Computed values

silver mercury indium telluride (AgHg₂InTe₄) [I-42m] by r2SCAN => average volume per atom 34.8 Å^3/atom
Sr₂CuGaO₃S [P4/nmm] by r2SCAN => G 59 GPa, Young modulus 148 GPa